Simulation summary

Crystal & Space group & System & Theory & Remark & Result \\
\hline
HfSiO$_4$ & I4$_1$/amd & Hf-site La complexed with a vacancy on the O sublattice, charge -2, spin 1/2, about Cs symmetry, nucleus: O with 1 Si at 1.70 Å and 2 Hf at 2.09 to 2.28 Å, 2.28 Å from the atom with the most spin & r2SCAN on HSE06 geometries & in a test radical the isotropic part was over 25% off the all-electron value & isotropic ¹⁷O hyperfine coupling a 12.5 MHz; axial ¹⁷O hyperfine coupling b (A∥ = a + 2b) 0.55 MHz \\
gas-phase dissociation RuH(hfac)(CO)2⁻ → RuH(CO)2 + hfac⁻ & - & hfac: hexafluoroacetylacetonato & ωB97M-V//ωB97X-D3(BJ) & not checked against measurements & dissociation energy at 0 K 2.50 eV \\